Computed values

Task: estimate the HSE result for H_i in rhombohedral platinum disulfide (PtS2) in R-3m.
Answer: donor level (+/0) above E_v 1.44 eV, donor level (+/0) below E_c 0.64 eV, acceptor level (0/−) above E_v 1.60 eV and acceptor level (0/−) below E_c 0.48 eV

Q: What does DD-RSH-CAM give for Be_i in orthorhombic Be2PN3 in Cmc2_1 (remark: further charges may be stable)?
A: The transition level (0/2−) above E_v is 6.27 eV, the transition level (0/2−) below E_c is 1.05 eV, the transition level (2−/4−) above E_v is 6.81 eV and the transition level (2−/4−) below E_c is 0.51 eV.

Q: What does r2SCAN+rVV10 with HSE06 band edges give for Cl_O in orthorhombic Hg2GeO4 in Fddd?
A: The donor level (+/0) above E_v is 2.24 eV.

Task: estimate the DD-RSH-CAM result for Sb_Sn in orthorhombic KSnO(PO4) in Pna2_1 (4a position with (x, y, z) = (0.25, 0.75, 0.8)).
Answer: transition level (+/−) above E_v 6.05 eV and transition level (+/−) below E_c 1.75 eV

Task: estimate the r2SCAN with HSE06 band edges result for Mn_Ge in titanite-type CaGe2O5 in C2/c (4e site (0, 0.69, 0.25)).
Answer: donor level (+/0) above E_v 2.33 eV, donor level (+/0) below E_c 2.30 eV, acceptor level (0/−) above E_v 2.94 eV, acceptor level (0/−) below E_c 1.69 eV, double acceptor level (−/2−) above E_v 3.95 eV and double acceptor level (−/2−) below E_c 0.67 eV

Task: estimate the r²SCAN result for the Hf_Al–N_O pair in rhombohedral lanthanum aluminate.
Answer: transition level (2+/0) above E_v 0.57 eV

Task: estimate the HSE result for H_i in hexagonal K6Na3GaSb4 in P6_3/mmc.
Answer: transition level (+/−) above E_v 0.86 eV and transition level (+/−) below E_c 0.52 eV

Q: What does DD-RSH-CAM give for C_N in orthorhombic ZnGaON in Pca2_1?
A: The donor level (+/0) above E_v is 0.92 eV, the donor level (+/0) below E_c is 2.50 eV, the acceptor level (0/−) above E_v is 1.91 eV and the acceptor level (0/−) below E_c is 1.51 eV.

Q: What does HSE give for V_Sb in cubic RhSbSe in P2_13?
A: The donor level (+/0) above E_v is 0.50 eV and the donor level (+/0) below E_c is 0.69 eV.

Task: estimate the HSE result for V_Bi in tetragonal SrCa2BiN in P4/mmm (remark: further charges may be stable).
Answer: double donor level (2+/+) above E_v 0.09 eV, double donor level (2+/+) below E_c 0.74 eV, donor level (+/0) above E_v 0.83 eV and donor level (+/0) below E_c 0.00 eV

Q: What does DD-RSH-CAM give for W on Ta's site in NaTa3O8 in Ibam (site 8j at 0.24 0.26 0)?
A: The acceptor level (0/−) above E_v is 4.43 eV and the acceptor level (0/−) below E_c is 0.79 eV.

Q: What does r2SCAN with HSE06 band edges give for interstitial N in Ga3AlN4 in P-43m (remark: further charges may be stable)?
A: The triple donor level (3+/2+) above E_v is 0.05 eV, the triple donor level (3+/2+) below E_c is 3.58 eV and the double donor level (2+/+) above E_v is 0.58 eV.

Task: estimate the HSE result for Cu_Sn in wurtz-stannite copper cadmium tin sulfide.
Answer: double acceptor level (−/2−) above E_v 0.84 eV and double acceptor level (−/2−) below E_c 0.29 eV

Q: What does r2SCAN with HSE06 band edges give for Ta on Mg's site in MgTa2O6 in Pbcn (remark: further charges may be stable)?
A: The transition level (+/2−) above E_v is 5.13 eV and the transition level (+/2−) below E_c is 0.63 eV.

Task: estimate the r2SCAN with HSE06 band edges result for Nb_Zr in triclinic ordered Hf0.75Zr0.25O2 in P1.
Answer: donor level (+/0) above E_v 3.93 eV, donor level (+/0) below E_c 1.85 eV, acceptor level (0/−) above E_v 4.39 eV and acceptor level (0/−) below E_c 1.39 eV

Q: What does HSE give for W_Nb in scheelite yttrium niobate?
A: The acceptor level (0/−) above E_v is 4.72 eV and the acceptor level (0/−) below E_c is 0.73 eV.

Task: estimate the DD-RSH-CAM result for V_Sb in orthorhombic SrCaMgSbAs in Cmc2_1.
Answer: triple donor level (3+/2+) above E_v 0.01 eV, triple donor level (3+/2+) below E_c 1.69 eV, double donor level (2+/+) above E_v 0.51 eV, double donor level (2+/+) below E_c 1.19 eV, donor level (+/0) above E_v 1.58 eV and donor level (+/0) below E_c 0.12 eV

Task: estimate the HSE result for Cu on In's site in chalcopyrite CuInS2 in I-42d.
Answer: acceptor level (0/−) above E_v 0.19 eV, acceptor level (0/−) below E_c 1.00 eV, double acceptor level (−/2−) above E_v 0.87 eV and double acceptor level (−/2−) below E_c 0.32 eV

Q: What does r2SCAN with HSE06 band edges give for Nb_Hf in rutile hafnium oxide in P4_2/mnm?
A: The donor level (+/0) above E_v is 3.79 eV, the donor level (+/0) below E_c is 1.84 eV, the acceptor level (0/−) below E_c is 1.15 eV and the double acceptor level (−/2−) below E_c is 0.58 eV.

Task: estimate the HSE result for Ga_Ge in rhombohedral germanium telluride.
Answer: acceptor level (0/−) above E_v 0.00 eV and acceptor level (0/−) below E_c 0.73 eV

Task: estimate the DD-RSH-CAM result for Sb on Ge's site in Al4GeO8 in C2/m.
Answer: transition level (+/−) above E_v 6.35 eV and transition level (+/−) below E_c 1.79 eV

Task: estimate the HSE result for Ni_Pt in orthorhombic PtOF2 in Pca2_1 (remark: further charges may be stable).
Answer: acceptor level (0/−) above E_v 0.71 eV and acceptor level (0/−) below E_c 1.70 eV

Q: What does HSE give for C on N's site in amorphous Si4O5N2 (mean over sites) (remark: this method failed its lab check in oxides; a learned potential made the glass; HSE06 spreads holes too much in silica)?
A: The donor level (+/0) above E_v is 0.53 eV, the donor level (+/0) below E_c is 4.92 eV, the acceptor level (0/−) above E_v is 2.60 eV and the acceptor level (0/−) below E_c is 2.86 eV.

Q: What does HSE give for V_In in tetragonal ordered InAs0.5P0.5 in I-42d (remark: further charges may be stable)?
A: The transition level (+/3−) above E_v is 0.83 eV and the transition level (+/3−) below E_c is 0.08 eV.